First-principles data

Task: estimate the r²SCAN result for Y3Al4Ge2 in P-62m.
Answer: 11 component of the elastic stiffness tensor in Voigt notation 136 GPa, 12 component of the elastic stiffness tensor in Voigt notation 58.1 GPa, 13 component of the elastic stiffness tensor in Voigt notation 55.2 GPa, 33 component of the elastic stiffness tensor in Voigt notation 145 GPa and 44 component of the elastic stiffness tensor in Voigt notation 66.9 GPa

Task: estimate the r²SCAN result for K8(H6TeO6)(P8O24)·2H2O in P-1.
Answer: 11 component of the elastic stiffness tensor in Voigt notation 67.7 GPa, 12 component of the elastic stiffness tensor in Voigt notation 20.4 GPa, 13 component of the elastic stiffness tensor in Voigt notation 20.3 GPa, 22 component of the elastic stiffness tensor in Voigt notation 52.6 GPa, 23 component of the elastic stiffness tensor in Voigt notation 20.4 GPa and 33 component of the elastic stiffness tensor in Voigt notation 33.2 GPa

Q: What does r2SCAN+rVV10 give for Cu2CdGeTe3Se in Cm?
A: The 44 component of the elastic stiffness tensor in Voigt notation is 31.5 GPa, the 55 component of the elastic stiffness tensor in Voigt notation is 31.3 GPa, the 66 component of the elastic stiffness tensor in Voigt notation is 14.6 GPa, the 15 component of the elastic stiffness tensor in Voigt notation is -0.8 GPa, the 25 component of the elastic stiffness tensor in Voigt notation is 0.6 GPa and the 35 component of the elastic stiffness tensor in Voigt notation is -0.3 GPa.

Task: estimate the r²SCAN result for MoCoIr2 in Cmcm.
Answer: 11 component of the elastic stiffness tensor in Voigt notation 595 GPa, 12 component of the elastic stiffness tensor in Voigt notation 167 GPa, 13 component of the elastic stiffness tensor in Voigt notation 155 GPa, 22 component of the elastic stiffness tensor in Voigt notation 500 GPa, 23 component of the elastic stiffness tensor in Voigt notation 212 GPa and 33 component of the elastic stiffness tensor in Voigt notation 564 GPa

Task: estimate the r²SCAN result for FePSe in P21/c.
Answer: 44 component of the elastic stiffness tensor in Voigt notation 122 GPa, 55 component of the elastic stiffness tensor in Voigt notation 102 GPa, 66 component of the elastic stiffness tensor in Voigt notation 131 GPa, 15 component of the elastic stiffness tensor in Voigt notation 11.3 GPa, 25 component of the elastic stiffness tensor in Voigt notation -11.6 GPa and 35 component of the elastic stiffness tensor in Voigt notation -37.9 GPa

Q: What does r²SCAN give for Na3GaF6 in P21/c?
A: The 46 component of the elastic stiffness tensor in Voigt notation is -2.3 GPa.

Q: What does r²SCAN give for Zn2SiO5 in Imm2?
A: The 11 component of the elastic stiffness tensor in Voigt notation is 147 GPa, the 12 component of the elastic stiffness tensor in Voigt notation is 97.8 GPa, the 13 component of the elastic stiffness tensor in Voigt notation is 71.1 GPa, the 22 component of the elastic stiffness tensor in Voigt notation is 190 GPa, the 23 component of the elastic stiffness tensor in Voigt notation is 60.3 GPa and the 33 component of the elastic stiffness tensor in Voigt notation is 137 GPa.

Task: estimate the r²SCAN result for Ba2Co2Ge2N in P-1.
Answer: 11 component of the elastic stiffness tensor in Voigt notation 113 GPa, 12 component of the elastic stiffness tensor in Voigt notation 29.1 GPa, 13 component of the elastic stiffness tensor in Voigt notation 34.0 GPa, 22 component of the elastic stiffness tensor in Voigt notation 130 GPa, 23 component of the elastic stiffness tensor in Voigt notation 28.5 GPa and 33 component of the elastic stiffness tensor in Voigt notation 69.1 GPa

Task: estimate the r²SCAN result for BaAu4Ge2 in C2/m.
Answer: 11 component of the elastic stiffness tensor in Voigt notation 101 GPa, 12 component of the elastic stiffness tensor in Voigt notation 69.2 GPa, 13 component of the elastic stiffness tensor in Voigt notation 66.0 GPa, 22 component of the elastic stiffness tensor in Voigt notation 87.4 GPa, 23 component of the elastic stiffness tensor in Voigt notation 52.1 GPa and 33 component of the elastic stiffness tensor in Voigt notation 95.7 GPa

Q: What does r²SCAN give for TiTaWRh in P4mm?
A: The 11 component of the elastic stiffness tensor in Voigt notation is 323 GPa, the 12 component of the elastic stiffness tensor in Voigt notation is 217 GPa, the 13 component of the elastic stiffness tensor in Voigt notation is 147 GPa, the 33 component of the elastic stiffness tensor in Voigt notation is 373 GPa, the 44 component of the elastic stiffness tensor in Voigt notation is 61.0 GPa and the 66 component of the elastic stiffness tensor in Voigt notation is 57.7 GPa.

Q: What does r²SCAN give for YCuS2 in P2/m?
A: The 44 component of the elastic stiffness tensor in Voigt notation is 46.9 GPa, the 55 component of the elastic stiffness tensor in Voigt notation is 24.1 GPa, the 66 component of the elastic stiffness tensor in Voigt notation is 26.7 GPa, the 15 component of the elastic stiffness tensor in Voigt notation is 10.6 GPa, the 25 component of the elastic stiffness tensor in Voigt notation is 11.6 GPa and the 35 component of the elastic stiffness tensor in Voigt notation is 0.0 GPa.

Task: estimate the r2SCAN+rVV10 result for Bi2Se3 in P21/m.
Answer: 11 component of the elastic stiffness tensor in Voigt notation 41.2 GPa, 12 component of the elastic stiffness tensor in Voigt notation 19.3 GPa, 13 component of the elastic stiffness tensor in Voigt notation 21.3 GPa, 22 component of the elastic stiffness tensor in Voigt notation 74.1 GPa, 23 component of the elastic stiffness tensor in Voigt notation 22.3 GPa and 33 component of the elastic stiffness tensor in Voigt notation 51.4 GPa

Q: What does r²SCAN give for LaNiRhSnSb in P4/nmm?
A: The 11 component of the elastic stiffness tensor in Voigt notation is 139 GPa, the 12 component of the elastic stiffness tensor in Voigt notation is 95.7 GPa, the 13 component of the elastic stiffness tensor in Voigt notation is 89.7 GPa, the 33 component of the elastic stiffness tensor in Voigt notation is 151 GPa, the 44 component of the elastic stiffness tensor in Voigt notation is 47.7 GPa and the 66 component of the elastic stiffness tensor in Voigt notation is 47.7 GPa.

Q: What does r2SCAN+U give for BaLaCoO4 in Cm?
A: The 46 component of the elastic stiffness tensor in Voigt notation is -2.3 GPa.

Task: estimate the r²SCAN result for Ag4PdF7 in P1.
Answer: 45 component of the elastic stiffness tensor in Voigt notation 0.5 GPa, 46 component of the elastic stiffness tensor in Voigt notation -0.3 GPa and 56 component of the elastic stiffness tensor in Voigt notation 5.3 GPa

Q: What does r²SCAN give for Ti3Pd4P4 in Pm?
A: The 11 component of the elastic stiffness tensor in Voigt notation is 193 GPa, the 12 component of the elastic stiffness tensor in Voigt notation is 116 GPa, the 13 component of the elastic stiffness tensor in Voigt notation is 111 GPa, the 22 component of the elastic stiffness tensor in Voigt notation is 229 GPa, the 23 component of the elastic stiffness tensor in Voigt notation is 133 GPa and the 33 component of the elastic stiffness tensor in Voigt notation is 293 GPa.